Simulation summary

We ran r2SCAN on interstitial oxygen near the 4H-SiC(11-20)/SiO₂ interface (7.4 Å into 4H-SiC from interface 2, bonded to 1 C + 2 Si at charge +2 and to 4 Si at charge -2) (remark: one site in one model; its depth differs with its charge; the same calculation in HSE06 missed its lab check) and found that its thermodynamic transition level ε(0/-2) relative to the 4H-SiC valence band maximum is 2.10 eV.